DFT results

isolated F atom on unsupported monolayer MoS2 (1H phase) with one upper-surface S vacancy, at the transition state for passing through
functional: r2SCAN+rVV10
remark: bonds of the sheet break open
highest harmonic vibrational frequency of the guest (sheet fixed): 611 cm-1
2nd highest harmonic vibrational frequency of the guest (sheet fixed): 230 cm-1